First-principles data

Task: estimate the r2SCAN result for ScAg₂Sn (space group #156).
Answer: density 7.69 g/cm³, energy above competing phases 21 meV/atom, cohesive energy 3.61 eV/atom and states at Fermi level 0.24 per eV per atom

Task: estimate the r2SCAN result for As₂O₃F₄ (space group #15).
Answer: volume 12.1 Å³ per atom

Task: estimate the r2SCAN result for Mn₃Pt₂Se₈ (space group #12).
Answer: shear modulus 26 GPa and Young's modulus 65 GPa

Q: What does r2SCAN give for yttrium carbodiimide (space group #167)?
A: The shear modulus is 22 GPa and the Young's modulus is 61 GPa.

Task: estimate the r2SCAN result for Rh₂Si₃Bi (space group #1).
Answer: net moment 0.00 μB per atom

Q: What does r2SCAN give for GaAlBN3 (space group P21)?
A: The energy of formation is -1.11 eV per atom.

Q: What does r2SCAN+rVV10 give for AgBi₂Te₄ (space group #12)?
A: The density is 7.78 g/cm³, the energy above competing phases is 17 meV/atom, the cohesive energy is 2.80 eV/atom and the states at Fermi level is 0.32 per eV per atom.

Q: What does r2SCAN, with a whole hole give for HfNbFe3Rh (space group R3m) (element: Fe, hole: whole)?
A: The cross-section at the first peak of the Fe K edge with a whole hole is 0.0331 Mb.

Task: estimate the r2SCAN result for LiZn₂ScS₄ (space group #156).
Answer: bulk modulus 64 GPa

Q: What does AFQMC on the volume (with the RPA's size correction) give for CsRb₂As (space group #225)?
A: The volume by AFQMC is 38.01 Å³ per atom, the correction by AFQMC to the volume is -2.9 % and the bulk modulus by AFQMC is 13 GPa.

Task: estimate the r2SCAN result for Fe₃Ga₄Al₃ (space group #229).
Answer: density 5.69 g/cm³, energy above competing phases 189 meV/atom, cohesive energy 3.60 eV/atom and states at Fermi level 0.35 per eV per atom

Q: What does r2SCAN give for VCr2AlC2 (space group P63/mmc)?
A: The largest atomic moment is 1.68 μB, the magnetisation is 0.62 T, the size of the spin polarisation at Fermi level is 43 % and the lead of parallel spins over the best other order is 7 meV per magnetic atom.